r2SCAN+SOC run on KNdPdO3 in C2/m, holes (remark: The undoped crystal's own electrons and holes change the coefficient by 10 μV/K or more up to 10¹⁸ per cm³ at 600 K and up to 10²⁰ at 900 K, and the second set's often at heavier doping and lower temperature too. Those values, of which some even have their sign reversed, hang on the gap, and on giving electrons and holes the same relaxation time. r2SCAN usually makes a gap too narrow. In the DFT code and without spin-orbit coupling, HSE06 gives these bands a gap of 2.35 eV) finished: absolute Seebeck coefficient S(T = 300 K) at doping level N = 1e+18 cm⁻³ = 769 uV/K, absolute Seebeck coefficient S(T = 300 K) at doping level N = 1e+19 cm⁻³ = 571 uV/K, absolute Seebeck coefficient S(T = 300 K) at doping level N = 1e+20 cm⁻³ = 372 uV/K, absolute Seebeck coefficient S(T = 300 K) at doping level N = 1e+21 cm⁻³ = 170 uV/K
r2SCAN+SOC run on monoclinic NaH2AsO4·H2O in P21/m, CB electrons finished: absolute Seebeck coefficient S(T = 300 K) at doping level N = 1e+18 cm⁻³ = -418 uV/K, absolute Seebeck coefficient S(T = 300 K) at doping level N = 1e+19 cm⁻³ = -226 uV/K, absolute Seebeck coefficient S(T = 300 K) at doping level N = 1e+20 cm⁻³ = -76 uV/K
r2SCAN+SOC run on Ag5PTe2S4 in Amm2, holes (remark: The undoped crystal's own electrons and holes change the coefficient by 10 μV/K or more up to 10²⁰ per cm³ at 300 K, up to 10²¹ at 600 K and up to 10²¹ at 900 K, and the second set's often at heavier doping and lower temperature too. Those values, of which some even have their sign reversed, hang on the overlap, and on giving electrons and holes the same relaxation time. r2SCAN can close a real gap. HSE06 gives these bands a gap of 0.16 eV) finished: absolute Seebeck coefficient S(T = 300 K) at doping level N = 1e+18 cm⁻³ = -133 uV/K, absolute Seebeck coefficient S(T = 300 K) at doping level N = 1e+19 cm⁻³ = -129 uV/K, absolute Seebeck coefficient S(T = 300 K) at doping level N = 1e+20 cm⁻³ = 27 uV/K, absolute Seebeck coefficient S(T = 300 K) at doping level N = 1e+21 cm⁻³ = 85 uV/K
r2SCAN+SOC run on orthorhombic AgInTeSe in I212121, hole-type charge carriers (remark: The undoped crystal's own electrons and holes change the coefficient by 10 μV/K or more up to 10¹⁸ per cm³ at 600 K and up to 10¹⁹ at 900 K, and the second set's often at heavier doping and lower temperature too. Those values, of which some even have their sign reversed, hang on the gap, and on giving electrons and holes the same relaxation time. r2SCAN usually makes a gap too narrow. HSE06 gives these bands a gap of 0.81 eV) finished: absolute Seebeck coefficient S(T = 300 K) at doping level N = 1e+18 cm⁻³ = 466 uV/K, absolute Seebeck coefficient S(T = 300 K) at doping level N = 1e+19 cm⁻³ = 280 uV/K, absolute Seebeck coefficient S(T = 300 K) at doping level N = 1e+20 cm⁻³ = 125 uV/K, absolute Seebeck coefficient S(T = 300 K) at doping level N = 1e+21 cm⁻³ = 42 uV/K
HSE06+SOC run on triclinic K3ReO2(CN)4 in P-1, CB electrons (remark: The electrons are so heavy that they may hop rather than move in bands, which the calculation assumes) finished: absolute Seebeck coefficient S(T = 300 K) at doping level N = 1e+18 cm⁻³ = -752 uV/K, absolute Seebeck coefficient S(T = 300 K) at doping level N = 1e+19 cm⁻³ = -553 uV/K, absolute Seebeck coefficient S(T = 300 K) at doping level N = 1e+20 cm⁻³ = -354 uV/K, absolute Seebeck coefficient S(T = 300 K) at doping level N = 1e+21 cm⁻³ = -149 uV/K
HSE06+SOC run on tetragonal AgZnVO4 in I-4, CB electrons finished: absolute Seebeck coefficient S(T = 300 K) at doping level N = 1e+18 cm⁻³ = -551 uV/K, absolute Seebeck coefficient S(T = 300 K) at doping level N = 1e+19 cm⁻³ = -354 uV/K, absolute Seebeck coefficient S(T = 300 K) at doping level N = 1e+20 cm⁻³ = -171 uV/K, absolute Seebeck coefficient S(T = 300 K) at doping level N = 1e+21 cm⁻³ = -61 uV/K
r2SCAN+SOC run on triclinic Ca4MgAl2Si3O14 in P1, hole-type charge carriers (remark: The holes are so heavy that they may hop rather than move in bands, which the calculation assumes) finished: absolute Seebeck coefficient S(T = 300 K) at doping level N = 1e+18 cm⁻³ = 718 uV/K, absolute Seebeck coefficient S(T = 300 K) at doping level N = 1e+19 cm⁻³ = 519 uV/K, absolute Seebeck coefficient S(T = 300 K) at doping level N = 1e+20 cm⁻³ = 320 uV/K, absolute Seebeck coefficient S(T = 300 K) at doping level N = 1e+21 cm⁻³ = 108 uV/K
HSE06+SOC run on cadmium germanium phosphide chalcopyrite, hole-type charge carriers finished: absolute Seebeck coefficient S(T = 300 K) at doping level N = 1e+18 cm⁻³ = 380 uV/K, absolute Seebeck coefficient S(T = 300 K) at doping level N = 1e+19 cm⁻³ = 212 uV/K, absolute Seebeck coefficient S(T = 300 K) at doping level N = 1e+20 cm⁻³ = 114 uV/K, absolute Seebeck coefficient S(T = 300 K) at doping level N = 1e+21 cm⁻³ = 48 uV/K